* cubic diamond (carbon), nitrogen on a lattice site next to oxygen on a lattice site, lowest-energy structure taken separately for each charge: DFT-HSE06 minimum eigenvalue of the elastic dipole tensor P(q = -1), electron chemical potential at the VBM (positive for a defect that expands the host) -8.2 eV, elastic dipole P_mid (intermediate eigenvalue, positive for outward expansion of the crystal), charge -1, E_F = VBM 19.3 eV, P_max(q = -1, E_F = E_VBM), largest eigenvalue of the elastic dipole tensor (positive = expansion) 27.2 eV
* B1 zirconium mononitride, monocrystalline, zero surface specularity, mean over crystallographic orientations: r2SCAN + spin-orbit coupling + a Boltzmann size-effect model (remark: not checked against measurements; its bulk resistivity comes from a calculation that missed its lab check; the phonons aren't converged) thin-film resistivity at 295 K and 5 nm thickness 20.8 μΩ-cm, thin-film resistivity at 295 K and 10 nm thickness 17.4 μΩ-cm, thin-film resistivity at 295 K and 20 nm thickness 15.8 μΩ-cm, thin-film resistivity at 295 K and 50 nm thickness 14.9 μΩ-cm
* calcium (Ca) (Im-3m, cubic): DFT-PBEsol (remark: not checked against measurements; the lattice has imaginary phonons at 295 K in one or more functionals) combined area of the spin-up and spin-down Fermi surfaces 19.9 Å⁻², ⟨v_F⟩ 3.62 ×10⁵ m/s, N(E_F) 1.93 states/(eV atom)
* gaseous ZnMe(OH), name: hydroxo(methyl)zinc: binary-encounter-Bethe (BEB) theory on Hartree-Fock orbitals with an ωB97M-V threshold (remark: not checked against measurements) electron-impact TICS at 12 eV 0.145 Å², electron-impact TICS at 15 eV 0.775 Å², electron-impact TICS at 20 eV 2.31 Å², electron-impact TICS at 30 eV 4.61 Å², electron-impact TICS at 50 eV 6.73 Å², electron-impact TICS at 70 eV 7.38 Å²
* free-standing (101)-oriented anatase TiO2 film (I41/amd, 4 cation layers thick), under +2% biaxial strain, clean surfaces: one-shot HSE06 on r2SCAN+rVV10 orbitals and geometries (remark: not checked against measurements; these methods wrongly put other TiO2 phases below rutile) energy relative to the bulk rutile (P42/mnm) phase without strain 134.1 meV per cation, energy of the equally strained crystal that it was cut from relative to the bulk rutile (P42/mnm) phase without strain -63.1 meV per cation
* SiF2 on Si/Ti-terminated Ti5Si3(0001): rev-vdW-DF2 (remark: the program warned about an electronic state) shortest F–Ti bond length between adsorbate and surface 2.17 angstrom, shortest Si–Ti bond length between adsorbate and surface 2.43 angstrom, internal F-Si bond length of the adsorbate 1.73 angstrom
* transformation of Si(OH)(NH2)3 plus H2O into NH3 plus Si(OH)2(NH2)2 under aqueous conditions, undissociated solutes at 1 mol L⁻¹ in pure water, no explicit solvent molecules: ωB97M-V/C-PCM//B3LYP-D4 (remark: checked against only a few measurements) ΔG at 25 °C -55.1 kJ/mol
* amorphous InGaZnO_x (In/Ga/Zn molar ratio 2/2/1), O atom (bonded to 1 In, 1 Ga and 2 Zn; 3.76 Å from the defect) at interstitial H (charge +1; as a hydroxyl; nearest metals In at 2.6 Å, In at 2.8 Å, In at 2.9 Å, In at 3.0 Å and Ga at 3.1 Å): DFT-r2SCAN (remark: such values missed their lab check; a learned potential made the glass) ¹⁷O C_Q 2.33 MHz, EFG asymmetry parameter η 0.83
* reaction Al(dmap)I2* → Al(dmap)I* + I* on Al/Ni-terminated NiAl(110), dmap: 1-dimethylamino-2-propoxide: r2SCAN+rVV10//rev-vdW-DF2 (remark: the same calculation in rev-vdW-DF2 missed its lab check; a bond is so stretched that an adsorbate may be little more than its pieces; the barrier may be far too high, as the path may not begin at the reactant's lowest pose; the path may not begin at the reactant's pose; no saddle was found on the path) barrier along the proposed path, relative to the adsorbed reactant 0.86 eV
* clean W(110), reaction Mo(C6H6)2 → C12H11Mo* + H* (by C-H scission) at a full inhibitor layer of butanethiol (bound by BuSH → C4H9* + S* + ½ H2; 2.7 per nm²), 1.48 nm² periodic slab, gas held at 10 Pa: transition-state theory on r2SCAN+rVV10 (remark: not checked against measurements; a structure isn't fully relaxed; from a constrained structure, not a true saddle; the inhibitors move aside, over an unknown barrier; the top may be a constrained point on the way into the layer; the true top may be higher; with estimated vibrations) base-10 logarithm of the reactive sticking coefficient, 250 °C -16.1
* amorphous InGaZnO_x (In/Ga/Zn molar ratio 1/1/2), O atom (bonded to 2 Ga and 1 Zn at 1.84 to 2.01 Å), pristine structure from quench run 4: HSE06 on r2SCAN geometries (remark: such values missed their lab check; a learned potential made the glass) ¹⁷O C_Q 3.95 MHz
* clean (-111)-oriented slab of monoclinic HfO2, reaction Hf* + 2 Al(C2H5)3(g) → [2 Al in Hf's place, with 2 C2H5 adsorbed]* + Hf(C2H5)4(g) at a top Hf atom (originally bonded to 6 O), simulation cell with a 1.31 nm² cross-section parallel to the surface: r2SCAN+rVV10 (remark: not checked against measurements; a state may be metastable) calculated reaction energy of the conversion reaction -0.88 eV
* F-43m phase of SiGe with Ga-for-Si substitution at 6.25% of the Si positions (doping level 1.5×10²¹ cm⁻³), chemically ordered alloy, periodic neutral impurities, r2SCAN lattice of the undoped host, spin-orbit coupling neglected: DFT-r2SCAN (remark: the same calculation in HSE06 missed its lab check) calculated hole-induced band gap change in the pristine host (jellium model, equal carrier density) 0.032 eV, m*_h,opt of the undoped host at matched carrier density with jellium compensation 0.349 m₀, unscreened free-carrier plasma energy of the dopant-free host under p-type jellium doping to the same carrier concentration 2.41 eV
* gaseous SbH2(vinyl), name: dihydrido(vinyl)antimony: B2GP-PLYP-D3(BJ)//ωB97X-D3(BJ) (remark: not checked against measurements) vertical ionization energy 9.26 eV, adiabatic ionisation energy to the rearranged cation 7.44 eV
* an isolated pair of neutral Li and Ba atoms, lowest electronic state found, relative to the separate atoms: scalar-relativistic MP2 (remark: not checked against measurements; less sure, as one determinant describes the pair poorly) interatomic potential at 0.5 Å 407.0 eV
* amorphous oxide of In and Ga in the atomic ratio 3:1, O atom (neighbours Ga at 1.86 Å (which has 4 O), Ga at 1.92 Å (5 O), In at 2.14 Å (6 O)), quenched, defect-free, sample ID 2, 1 eV broadening applied, energy calibrant: measured ZnO peak: LAK with a full core hole on r2SCAN geometries (remark: such values missed their lab check; a learned potential made the glass) location of the 5th of 5 maxima in the O K-edge absorption cross-section 547.3 eV